Relaxed structures from a DFT study of the reaction As2(g) → As2* (adsorption of a growth species) on clean InAs(110)

They can include metastable forms and reference structures, such as a clean host or a free molecule. Learned potentials proposed many of the starting structures, and made any amorphous part.

A slab (As30H12In30), relaxed in r2SCAN+rVV10 with the first 24 atoms held:
72
Lattice="12.9031 0 0 0 12.1652 0 0 0 25" pbc="T T F"
H 0 1.01 6
H 4.301 1.01 6
H 8.602 1.01 6
H 0 7.093 6
H 4.301 7.093 6
H 8.602 7.093 6
H 2.151 3.679 6.18
H 6.452 3.679 6.18
H 10.753 3.679 6.18
H 2.151 9.761 6.18
H 6.452 9.761 6.18
H 10.753 9.761 6.18
In 0 0 7.429
In 4.301 0 7.429
In 8.602 0 7.429
As 2.151 4.562 7.429
As 6.452 4.562 7.429
As 10.753 4.562 7.429
In 0 6.083 7.429
In 4.301 6.083 7.429
In 8.602 6.083 7.429
As 2.151 10.645 7.429
As 6.452 10.645 7.429
As 10.753 10.645 7.429
In 2.151 2.951 9.537
In 6.451 2.951 9.537
In 10.753 2.951 9.537
In 2.151 9.034 9.537
In 6.451 9.034 9.537
In 10.753 9.033 9.537
As 0 1.428 9.605
As 4.301 1.427 9.605
As 8.602 1.428 9.605
As 0 7.51 9.605
As 4.301 7.51 9.605
As 8.602 7.51 9.605
As 2.15 4.433 11.728
As 6.451 4.434 11.727
As 10.753 4.433 11.727
In 0 5.968 11.717
In 4.301 5.968 11.717
In 8.602 5.967 11.716
As 2.151 10.516 11.728
As 6.452 10.516 11.727
As 10.753 10.516 11.727
In 0 12.05 11.717
In 4.301 12.051 11.717
In 8.603 12.051 11.716
As 0 1.431 13.861
As 4.301 1.432 13.861
As 8.602 1.431 13.861
As 0 7.514 13.861
As 4.301 7.514 13.862
As 8.602 7.514 13.861
In 2.15 2.962 13.955
In 6.452 2.962 13.955
In 10.752 2.962 13.955
In 2.15 9.044 13.955
In 6.451 9.045 13.954
In 10.752 9.044 13.955
In 0 5.539 15.557
In 4.302 5.539 15.558
In 8.602 5.54 15.557
In 0 11.622 15.558
In 4.301 11.622 15.557
In 8.602 11.622 15.558
As 2.151 4.25 16.276
As 6.452 4.249 16.276
As 10.753 4.25 16.276
As 2.15 10.332 16.276
As 6.452 10.332 16.276
As 10.753 10.332 16.276

A slab (As32H12In30), relaxed in r2SCAN+rVV10 with the first 24 atoms held:
74
Lattice="12.9031 0 0 0 12.1652 0 0 0 25" pbc="T T F"
H 0 1.01 6
H 4.301 1.01 6
H 8.602 1.01 6
H 0 7.093 6
H 4.301 7.093 6
H 8.602 7.093 6
H 2.151 3.679 6.18
H 6.452 3.679 6.18
H 10.753 3.679 6.18
H 2.151 9.761 6.18
H 6.452 9.761 6.18
H 10.753 9.761 6.18
In 0 0 7.429
In 4.301 0 7.429
In 8.602 0 7.429
As 2.151 4.562 7.429
As 6.452 4.562 7.429
As 10.753 4.562 7.429
In 0 6.083 7.429
In 4.301 6.083 7.429
In 8.602 6.083 7.429
As 2.151 10.645 7.429
As 6.452 10.645 7.429
As 10.753 10.645 7.429
In 2.139 2.953 9.541
In 6.453 2.951 9.536
In 10.757 2.96 9.542
In 2.153 9.027 9.532
In 6.453 9.017 9.515
In 10.755 9.031 9.539
As 4.296 1.436 9.6
As 8.608 1.435 9.598
As 12.897 1.423 9.609
As 0.001 7.507 9.61
As 4.3 7.501 9.606
As 8.607 7.5 9.62
As 2.132 4.425 11.735
As 6.448 4.43 11.723
As 10.759 4.432 11.738
In 4.283 5.943 11.713
In 8.605 5.958 11.745
In 12.9 5.977 11.734
As 2.141 10.517 11.724
As 6.461 10.543 11.673
As 10.767 10.509 11.74
In 4.287 12.047 11.699
In 0.005 12.071 11.741
In 8.628 12.051 11.7
As 4.292 1.453 13.835
As 8.602 1.468 13.819
As 4.276 7.469 13.835
In 6.42 8.948 13.781
As 0.039 1.46 13.888
As 8.594 7.472 13.917
As 12.897 7.503 13.894
In 2.156 9.02 13.929
In 6.434 3.009 13.978
In 10.774 2.979 13.982
In 2.184 3.055 14.03
In 10.736 9.016 13.956
In 4.08 11.683 15.535
In 8.737 11.695 15.516
In 0.047 5.538 15.627
In 12.88 11.63 15.553
In 8.578 5.506 15.664
In 4.374 5.873 15.927
As 6.418 10.501 15.954
As 6.44 4.19 16.3
As 2.236 4.335 16.333
As 10.781 4.253 16.306
As 2.083 10.266 16.303
As 10.756 10.302 16.304
As 6.792 8.925 17.866
As 5.533 7.105 18.019

A slab (As32H12In30), relaxed in r2SCAN+rVV10 with the first 24 atoms held:
74
Lattice="12.9031 0 0 0 12.1652 0 0 0 25" pbc="T T F"
H 0 1.01 6
H 4.301 1.01 6
H 8.602 1.01 6
H 0 7.093 6
H 4.301 7.093 6
H 8.602 7.093 6
H 2.151 3.679 6.18
H 6.452 3.679 6.18
H 10.753 3.679 6.18
H 2.151 9.761 6.18
H 6.452 9.761 6.18
H 10.753 9.761 6.18
In 0 0 7.429
In 4.301 0 7.429
In 8.602 0 7.429
As 2.151 4.562 7.429
As 6.452 4.562 7.429
As 10.753 4.562 7.429
In 0 6.083 7.429
In 4.301 6.083 7.429
In 8.602 6.083 7.429
As 2.151 10.645 7.429
As 6.452 10.645 7.429
As 10.753 10.645 7.429
In 2.146 2.959 9.542
In 6.45 2.951 9.536
In 10.765 2.952 9.541
In 2.149 9.032 9.539
In 6.45 9.017 9.514
In 10.75 9.027 9.532
As 0.006 1.422 9.609
As 4.295 1.434 9.598
As 8.607 1.436 9.6
As 0 7.507 9.61
As 4.296 7.5 9.62
As 8.603 7.501 9.606
As 2.144 4.431 11.739
As 6.455 4.43 11.723
As 10.77 4.424 11.735
In 8.62 5.943 11.713
In 0.003 5.977 11.734
In 4.298 5.958 11.744
As 2.137 10.51 11.741
As 6.443 10.542 11.672
As 10.762 10.517 11.724
In 8.616 12.047 11.699
In 4.276 12.051 11.7
In 12.899 12.071 11.741
As 4.302 1.467 13.821
As 8.611 1.452 13.835
As 8.628 7.469 13.834
In 6.483 8.946 13.779
As 12.863 1.459 13.889
As 0.006 7.503 13.894
As 4.309 7.472 13.916
In 10.747 9.019 13.929
In 2.128 2.977 13.981
In 6.47 3.01 13.978
In 10.718 3.055 14.03
In 2.166 9.016 13.956
In 4.167 11.694 15.517
In 8.824 11.684 15.535
In 12.856 5.537 15.626
In 0.024 11.63 15.554
In 4.322 5.505 15.661
In 8.529 5.875 15.927
As 6.487 10.498 15.953
As 6.462 4.191 16.301
As 2.12 4.251 16.306
As 10.666 4.334 16.334
As 2.148 10.301 16.305
As 10.821 10.266 16.303
As 6.131 8.938 17.881
As 7.364 7.101 18.02

A slab (As32H12In30), relaxed in r2SCAN+rVV10 with the first 24 atoms held:
74
Lattice="12.9031 0 0 0 12.1652 0 0 0 25" pbc="T T F"
H 0 1.01 6
H 4.301 1.01 6
H 8.602 1.01 6
H 0 7.093 6
H 4.301 7.093 6
H 8.602 7.093 6
H 2.151 3.679 6.18
H 6.452 3.679 6.18
H 10.753 3.679 6.18
H 2.151 9.761 6.18
H 6.452 9.761 6.18
H 10.753 9.761 6.18
In 0 0 7.429
In 4.301 0 7.429
In 8.602 0 7.429
As 2.151 4.562 7.429
As 6.452 4.562 7.429
As 10.753 4.562 7.429
In 0 6.083 7.429
In 4.301 6.083 7.429
In 8.602 6.083 7.429
As 2.151 10.645 7.429
As 6.452 10.645 7.429
As 10.753 10.645 7.429
In 2.152 2.954 9.544
In 6.459 2.959 9.543
In 10.747 2.956 9.54
In 2.16 9.016 9.512
In 6.447 9.033 9.538
In 10.746 9.026 9.534
As 4.307 1.436 9.601
As 8.602 1.425 9.604
As 12.9 1.434 9.599
As 0.001 7.51 9.603
As 4.305 7.496 9.614
As 8.595 7.504 9.614
As 2.157 4.424 11.739
As 6.451 4.415 11.747
As 10.747 4.446 11.722
In 0.003 5.956 11.709
In 4.313 5.957 11.739
In 8.589 5.969 11.738
As 6.459 10.516 11.736
As 10.737 10.509 11.73
As 2.156 10.558 11.664
In 4.326 12.065 11.712
In 8.602 12.071 11.731
In 12.876 12.05 11.702
As 0.001 1.471 13.82
As 0.011 7.516 13.834
In 2.208 8.981 13.779
As 4.288 1.422 13.88
As 8.604 1.481 13.856
As 4.312 7.41 13.917
As 8.587 7.491 13.901
In 6.412 8.996 13.931
In 10.743 9.013 13.941
In 2.166 3.015 14.01
In 6.425 3.005 14.023
In 10.757 3.02 13.976
In 8.6 11.645 15.506
In 12.661 11.717 15.523
In 8.575 5.518 15.629
In 0.061 5.621 15.636
In 4.456 11.626 15.576
As 2.072 10.534 16.039
In 4.25 5.721 16.055
As 2.115 4.197 16.335
As 6.437 4.232 16.343
As 10.787 4.305 16.294
As 6.513 10.278 16.294
As 10.69 10.284 16.296
As 2.029 8.3 17.105
As 4.235 8.04 17.424

A slab (As32H12In30), relaxed in r2SCAN+rVV10 with the first 24 atoms held:
74
Lattice="12.9031 0 0 0 12.1652 0 0 0 25" pbc="T T F"
H 0 1.01 6
H 4.301 1.01 6
H 8.602 1.01 6
H 0 7.093 6
H 4.301 7.093 6
H 8.602 7.093 6
H 2.151 3.679 6.18
H 6.452 3.679 6.18
H 10.753 3.679 6.18
H 2.151 9.761 6.18
H 6.452 9.761 6.18
H 10.753 9.761 6.18
In 0 0 7.429
In 4.301 0 7.429
In 8.602 0 7.429
As 2.151 4.562 7.429
As 6.452 4.562 7.429
As 10.753 4.562 7.429
In 0 6.083 7.429
In 4.301 6.083 7.429
In 8.602 6.083 7.429
As 2.151 10.645 7.429
As 6.452 10.645 7.429
As 10.753 10.645 7.429
In 2.148 2.96 9.541
In 6.444 2.954 9.536
In 10.761 2.955 9.535
In 2.135 9.028 9.537
In 6.462 9.022 9.527
In 10.764 9.02 9.529
As 0.003 1.428 9.607
As 4.296 1.428 9.607
As 8.602 1.449 9.59
As 0.004 7.483 9.631
As 4.297 7.513 9.6
As 8.608 7.5 9.607
As 6.449 4.428 11.736
As 10.751 4.433 11.726
In 4.295 5.956 11.698
In 8.601 5.966 11.727
As 2.145 10.515 11.728
As 6.485 10.525 11.696
As 10.729 10.538 11.692
In 4.316 12.014 11.692
In 12.892 12.043 11.714
In 8.605 12.094 11.706
As 2.149 4.413 11.756
In 12.898 5.959 11.78
As 4.305 7.597 13.779
As 4.375 1.342 13.867
As 8.648 1.446 13.872
As 12.868 1.396 13.881
In 2.194 2.769 13.875
As 8.602 7.508 13.87
As 12.843 7.548 13.876
In 6.483 9.075 13.924
In 10.728 9.09 13.916
In 6.478 2.943 13.957
In 10.782 3.037 13.989
In 2.092 9.052 13.964
In 4.481 5.647 15.451
In 8.616 5.539 15.584
In 4.31 11.549 15.584
In 8.602 11.631 15.562
In 12.886 11.588 15.583
As 2.098 4.605 15.765
In 12.717 6.015 16.005
As 6.458 4.24 16.293
As 10.75 4.271 16.31
As 2.138 10.304 16.307
As 6.48 10.293 16.282
As 10.729 10.307 16.281
As 2.112 4.552 18.227
As 0.648 6.228 18.539

A slab (As32H12In30), relaxed in r2SCAN+rVV10 with the first 24 atoms held:
74
Lattice="12.9031 0 0 0 12.1652 0 0 0 25" pbc="T T F"
H 0 1.01 6
H 4.301 1.01 6
H 8.602 1.01 6
H 0 7.093 6
H 4.301 7.093 6
H 8.602 7.093 6
H 2.151 3.679 6.18
H 6.452 3.679 6.18
H 10.753 3.679 6.18
H 2.151 9.761 6.18
H 6.452 9.761 6.18
H 10.753 9.761 6.18
In 0 0 7.429
In 4.301 0 7.429
In 8.602 0 7.429
As 2.151 4.562 7.429
As 6.452 4.562 7.429
As 10.753 4.562 7.429
In 0 6.083 7.429
In 4.301 6.083 7.429
In 8.602 6.083 7.429
As 2.151 10.645 7.429
As 6.452 10.645 7.429
As 10.753 10.645 7.429
In 2.158 2.954 9.536
In 6.455 2.96 9.541
In 10.745 2.955 9.535
In 2.14 9.022 9.526
In 6.468 9.028 9.536
In 10.742 9.02 9.529
As 0.001 1.449 9.59
As 4.306 1.428 9.606
As 8.6 1.428 9.607
As 4.305 7.514 9.599
As 8.6 7.483 9.631
As 12.897 7.5 9.607
As 2.154 4.427 11.737
As 10.754 4.434 11.726
In 0.002 5.967 11.727
In 4.307 5.957 11.696
As 2.118 10.525 11.696
As 6.458 10.515 11.727
As 10.776 10.539 11.692
In 4.287 12.014 11.692
In 8.613 12.044 11.715
In 12.901 12.093 11.707
As 6.454 4.416 11.754
In 8.608 5.961 11.782
As 4.298 7.595 13.779
As 4.232 1.344 13.866
As 8.637 1.4 13.879
As 12.858 1.447 13.871
In 6.411 2.775 13.873
As 0 7.507 13.872
As 8.662 7.55 13.878
In 2.12 9.074 13.923
In 10.778 9.09 13.916
In 2.126 2.94 13.957
In 10.725 3.039 13.989
In 6.509 9.053 13.965
In 4.115 5.648 15.452
In 12.883 5.534 15.582
In 0 11.632 15.56
In 4.294 11.552 15.583
In 8.619 11.591 15.582
As 6.501 4.609 15.765
In 8.785 6.016 16.006
As 2.14 4.238 16.293
As 10.751 4.269 16.309
As 2.123 10.296 16.28
As 6.465 10.306 16.306
As 10.776 10.309 16.28
As 6.516 4.506 18.223
As 7.973 6.186 18.55

A slab (As32H12In30), relaxed in r2SCAN+rVV10 with the first 24 atoms held:
74
Lattice="12.9031 0 0 0 12.1652 0 0 0 25" pbc="T T F"
H 0 1.01 6
H 4.301 1.01 6
H 8.602 1.01 6
H 0 7.093 6
H 4.301 7.093 6
H 8.602 7.093 6
H 2.151 3.679 6.18
H 6.452 3.679 6.18
H 10.753 3.679 6.18
H 2.151 9.761 6.18
H 6.452 9.761 6.18
H 10.753 9.761 6.18
In 0 0 7.429
In 4.301 0 7.429
In 8.602 0 7.429
As 2.151 4.562 7.429
As 6.452 4.562 7.429
As 10.753 4.562 7.429
In 0 6.083 7.429
In 4.301 6.083 7.429
In 8.602 6.083 7.429
As 2.151 10.645 7.429
As 6.452 10.645 7.429
As 10.753 10.645 7.429
In 2.158 2.955 9.535
In 6.448 2.959 9.54
In 10.745 2.954 9.536
In 2.161 9.02 9.529
In 6.435 9.028 9.537
In 10.763 9.022 9.526
As -0.001 1.448 9.591
As 4.303 1.427 9.607
As 8.597 1.428 9.607
As 0.006 7.501 9.607
As 4.303 7.483 9.631
As 8.598 7.514 9.599
As 2.148 4.434 11.724
As 10.75 4.428 11.736
In 8.597 5.957 11.697
In 12.902 5.968 11.727
As 2.127 10.538 11.693
As 6.445 10.513 11.729
As 10.785 10.523 11.696
In 4.291 12.043 11.715
In 8.616 12.013 11.692
In 0.001 12.092 11.706
As 6.449 4.418 11.751
In 4.295 5.962 11.783
As 8.605 7.594 13.781
As 8.671 1.345 13.865
As 0.044 1.447 13.869
As 4.266 1.401 13.878
In 6.493 2.778 13.87
As 0 7.508 13.872
As 4.241 7.548 13.882
In 2.127 9.09 13.918
In 10.783 9.073 13.924
In 10.777 2.94 13.956
In 2.177 3.038 13.986
In 6.394 9.053 13.967
In 8.789 5.646 15.455
In 0.02 5.534 15.581
In 0 11.632 15.56
In 4.285 11.595 15.583
In 8.61 11.553 15.583
As 6.404 4.606 15.767
In 4.118 6.011 16.009
As 10.765 4.237 16.293
As 2.15 4.266 16.307
As 2.128 10.312 16.281
As 6.439 10.308 16.307
As 10.78 10.296 16.28
As 6.376 4.477 18.225
As 4.924 6.16 18.558

A slab (As32H12In30), relaxed in r2SCAN+rVV10 with the first 24 atoms held:
74
Lattice="12.9031 0 0 0 12.1652 0 0 0 25" pbc="T T F"
H 0 1.01 6
H 4.301 1.01 6
H 8.602 1.01 6
H 0 7.093 6
H 4.301 7.093 6
H 8.602 7.093 6
H 2.151 3.679 6.18
H 6.452 3.679 6.18
H 10.753 3.679 6.18
H 2.151 9.761 6.18
H 6.452 9.761 6.18
H 10.753 9.761 6.18
In 0 0 7.429
In 4.301 0 7.429
In 8.602 0 7.429
As 2.151 4.562 7.429
As 6.452 4.562 7.429
As 10.753 4.562 7.429
In 0 6.083 7.429
In 4.301 6.083 7.429
In 8.602 6.083 7.429
As 2.151 10.645 7.429
As 6.452 10.645 7.429
As 10.753 10.645 7.429
In 2.127 2.96 9.532
In 6.463 2.95 9.539
In 2.147 9.008 9.521
In 6.474 8.99 9.482
In 10.753 9.022 9.54
As 8.621 1.448 9.593
As 12.891 1.439 9.596
As 4.284 1.462 9.58
In 10.75 2.981 9.554
As 4.309 7.498 9.591
As 12.896 7.484 9.624
As 8.615 7.457 9.687
As 6.459 10.664 11.517
As 2.125 4.405 11.739
In 4.266 5.91 11.668
As 2.146 10.486 11.712
As 10.808 10.557 11.702
In 0.064 12.094 11.722
In 4.238 12.076 11.67
In 8.664 12.086 11.707
As 6.421 4.376 11.764
As 10.744 4.389 11.8
In 12.888 5.951 11.758
In 8.574 5.888 11.851
In 6.378 9.095 13.569
As 4.313 7.513 13.703
As 4.289 1.412 13.846
As 8.596 1.34 13.93
As 0.141 1.492 13.861
As 12.869 7.478 13.906
As 8.543 7.622 13.948
In 2.138 8.976 13.922
In 10.761 9.069 13.898
In 6.458 2.923 14.007
In 10.795 2.862 14.01
In 2.272 3.135 14.097
In 4.01 11.629 15.515
In 12.883 11.665 15.508
In 8.662 11.48 15.591
In 0.12 5.53 15.677
In 4.717 6.085 15.868
As 6.268 10.319 15.947
In 8.648 5.189 16.148
As 6.348 4.035 16.342
As 10.97 4.035 16.347
As 2.447 4.556 16.329
As 2.028 10.225 16.291
As 10.826 10.27 16.296
As 8.455 7.769 16.495
As 6.212 8.179 17.216
